Relaxed structures from a DFT study of Cr on Si's site in SiGe (F-43m); an ordered alloy

They can include metastable forms, forms that only their symmetry keeps from distorting, and reference structures, such as a clean host or a free molecule. Many lattices were held, and may come from another functional. Learned potentials proposed many of the starting structures, and made any amorphous part.

A supercell with the defect (1 Cr, 108 Ge and 107 Si atoms, charge -1, net moment 3 μB), relaxed in HSE06:
216
Lattice="-0.0001 0 -16.6403 16.6402 0 0.0001 0 -16.6402 0" pbc="T T T"
Ge 2.775 -8.317 -16.639
Ge 8.337 -8.338 -16.635
Ge 8.318 -2.775 -16.638
Ge 5.526 -0.015 -16.638
Ge 2.876 -2.857 -16.537
Si 1.372 -15.271 -15.273
Si 6.924 -15.264 -15.26
Si 12.484 -15.254 -15.256
Si 4.155 -12.487 -15.258
Si 9.707 -12.483 -15.254
Si 15.254 -12.484 -15.256
Si 1.387 -9.707 -15.254
Si 6.936 -9.713 -15.252
Si 12.484 -9.706 -15.255
Si 9.713 -6.937 -15.252
Si 15.266 -6.921 -15.262
Si 12.486 -4.155 -15.258
Si 9.707 -1.387 -15.254
Si 15.269 -1.372 -15.271
Si 4.167 -6.939 -15.246
Si 1.43 -4.193 -15.218
Si 6.94 -4.167 -15.246
Si 4.203 -1.426 -15.211
Ge 0.01 -13.872 -13.871
Ge 5.544 -13.872 -13.87
Ge 11.096 -13.87 -13.868
Ge 2.775 -11.096 -13.868
Ge 8.321 -11.099 -13.865
Ge 13.87 -11.095 -13.869
Ge 0.002 -8.318 -13.868
Ge 5.55 -8.329 -13.863
Ge 11.1 -8.322 -13.865
Ge 8.329 -5.551 -13.863
Ge 13.873 -5.543 -13.871
Ge 0.016 -2.774 -13.888
Ge 11.096 -2.775 -13.868
Ge 2.775 -0.015 -13.887
Ge 8.318 -0.002 -13.866
Ge 13.87 -0.009 -13.87
Ge 2.775 -5.584 -13.829
Ge 5.587 -2.776 -13.826
Si 4.154 -15.264 -12.49
Si 9.706 -15.254 -12.483
Si 15.256 -15.256 -12.486
Si 1.387 -12.48 -12.481
Si 6.932 -12.486 -12.481
Si 12.481 -12.481 -12.483
Si 4.162 -9.713 -12.477
Si 9.708 -9.708 -12.48
Si 15.254 -9.706 -12.484
Si 1.391 -6.959 -12.455
Si 6.935 -6.935 -12.478
Si 12.486 -6.932 -12.482
Si 4.168 -4.167 -12.474
Si 9.713 -4.162 -12.477
Si 15.265 -4.153 -12.49
Si 1.389 -1.389 -12.487
Si 6.961 -1.391 -12.452
Si 12.48 -1.387 -12.48
Ge 2.775 -13.87 -11.097
Ge 8.319 -13.869 -11.094
Ge 13.868 -13.867 -11.099
Ge 0.001 -11.092 -11.096
Ge 5.548 -11.099 -11.092
Ge 11.095 -11.095 -11.094
Ge 2.778 -8.338 -11.076
Ge 8.322 -8.322 -11.092
Ge 13.869 -8.32 -11.095
Ge 5.551 -5.551 -11.084
Ge 0.002 -5.547 -11.096
Ge 11.1 -5.549 -11.093
Ge 2.775 -2.775 -11.095
Ge 8.339 -2.779 -11.075
Ge 13.871 -2.775 -11.097
Ge 0.003 -0.003 -11.097
Ge 5.547 -0.002 -11.095
Ge 11.091 0 -11.095
Si 1.386 -15.254 -9.709
Si 6.931 -15.254 -9.707
Si 12.479 -15.252 -9.712
Si 4.159 -12.483 -9.706
Si 9.706 -12.481 -9.708
Si 15.252 -12.478 -9.712
Si 1.386 -9.711 -9.703
Si 6.933 -9.708 -9.705
Si 12.481 -9.706 -9.708
Si 4.162 -6.937 -9.701
Si 9.708 -6.933 -9.705
Si 15.254 -6.931 -9.708
Si 1.387 -4.16 -9.707
Si 6.936 -4.162 -9.7
Si 12.483 -4.159 -9.707
Si 4.16 -1.387 -9.707
Si 9.711 -1.386 -9.703
Si 15.254 -1.386 -9.708
Ge 13.863 -16.638 -8.327
Ge 5.545 -13.87 -8.318
Ge 11.092 -13.867 -8.322
Ge 16.638 -13.862 -8.327
Ge 2.775 -11.089 -8.324
Ge 8.319 -11.095 -8.318
Ge 13.867 -11.092 -8.322
Ge 0 -8.318 -8.322
Ge 5.548 -8.322 -8.314
Ge 11.095 -8.319 -8.318
Ge 2.775 -5.546 -8.318
Ge 8.321 -5.549 -8.314
Ge 13.869 -5.545 -8.318
Ge 0.001 -2.772 -8.319
Ge 5.545 -2.775 -8.318
Ge 11.087 -2.775 -8.326
Ge 2.771 -0.001 -8.319
Ge 8.318 0 -8.322
Si 12.463 -1.383 -6.951
Si 4.157 -15.254 -6.93
Si 9.702 -15.252 -6.935
Si 15.25 -15.249 -6.942
Si 1.383 -12.465 -6.949
Si 6.93 -12.481 -6.932
Si 12.479 -12.479 -6.935
Si 4.159 -9.706 -6.929
Si 9.706 -9.706 -6.933
Si 15.252 -9.702 -6.935
Si 1.387 -6.934 -6.934
Si 6.932 -6.932 -6.927
Si 12.481 -6.931 -6.933
Si 4.155 -4.155 -6.927
Si 9.706 -4.159 -6.93
Si 15.254 -4.157 -6.93
Si 1.384 -1.384 -6.929
Si 6.933 -1.387 -6.934
Ge 11.087 -16.638 -5.551
Ge 16.628 -16.629 -5.554
Ge 2.766 -13.844 -5.57
Ge 13.84 -2.767 -5.573
Ge 8.314 -13.867 -5.545
Ge 13.865 -13.865 -5.548
Ge 5.545 -11.095 -5.544
Ge 11.092 -11.092 -5.547
Ge 16.638 -11.087 -5.55
Ge 2.774 -8.315 -5.542
Ge 8.319 -8.32 -5.544
Ge 13.868 -8.315 -5.546
Ge 0.009 -5.543 -5.543
Ge 5.543 -5.543 -5.54
Ge 11.095 -5.545 -5.544
Ge 2.769 -2.769 -5.534
Ge 8.316 -2.774 -5.542
Ge 5.543 -0.009 -5.543
Si 6.928 -15.256 -4.158
Si 1.384 -15.225 -4.19
Si 12.472 -15.249 -4.163
Si 4.157 -12.484 -4.159
Si 9.702 -12.478 -4.161
Si 15.251 -12.473 -4.163
Si 1.386 -9.705 -4.159
Si 6.93 -9.706 -4.159
Si 12.479 -9.702 -4.161
Si 9.706 -6.931 -4.159
Si 15.256 -6.928 -4.158
Si 12.483 -4.157 -4.16
Si 9.705 -1.386 -4.159
Si 15.216 -1.383 -4.198
Si 4.152 -6.921 -4.148
Si 6.923 -4.153 -4.149
Si 1.369 -4.14 -4.145
Si 4.142 -1.372 -4.145
Ge 2.724 -16.608 -2.808
Ge 13.86 -16.629 -2.785
Ge 5.543 -13.871 -2.763
Ge 11.086 -13.862 -2.775
Ge 16.63 -13.862 -2.783
Ge 2.772 -11.095 -2.772
Ge 8.318 -11.092 -2.773
Ge 13.864 -11.087 -2.775
Ge 0.003 -8.315 -2.77
Ge 5.546 -8.318 -2.771
Ge 11.092 -8.318 -2.773
Ge 2.773 -5.522 -2.757
Ge 8.318 -5.547 -2.771
Ge 13.87 -5.543 -2.765
Ge 5.525 -2.774 -2.757
Ge 11.095 -2.772 -2.772
Ge 16.595 -2.72 -2.819
Ge 8.316 -0.003 -2.77
Si 4.141 -15.271 -1.402
Si 9.705 -15.254 -1.387
Si 15.223 -15.225 -1.389
Si 1.384 -12.486 -1.389
Si 6.933 -12.48 -1.386
Si 12.465 -12.465 -1.39
Si 4.159 -9.707 -1.386
Si 9.711 -9.711 -1.387
Si 15.255 -9.705 -1.387
Si 6.959 -6.959 -1.382
Si 1.389 -6.926 -1.384
Si 12.48 -6.933 -1.386
Si 9.707 -4.16 -1.386
Si 15.269 -4.14 -1.404
Si 6.927 -1.389 -1.384
Si 12.485 -1.384 -1.389
Si 4.195 -4.193 -1.344
Cr 1.452 -1.466 -1.322
Ge 16.606 -16.608 -0.049
Ge 2.77 -13.881 -0.004
Ge 8.317 -13.87 0.002
Ge 13.844 -13.844 -0.007
Ge 0.002 -11.095 -0.002
Ge 5.545 -11.096 0.002
Ge 11.09 -11.089 0.001
Ge 13.872 -8.315 0.001
Ge 5.584 -5.583 0.001
Ge 0.017 -5.522 -0.001
Ge 11.096 -5.546 0.002
Ge 13.879 -2.77 -0.004
Ge 11.095 -0.001 -0.002
